| Crystal | Space group | Functional | Result |
|---|---|---|---|
| Na₂CN₂ | C2/m, #12 | PET-OMat-S (machine-learned potential) | E_f -0.5 eV atom⁻¹ |
| AgGa₂AsSe₂ | I4̄m2, #119 | LC-ωPBE | calculated direct band gap 5.483 eV |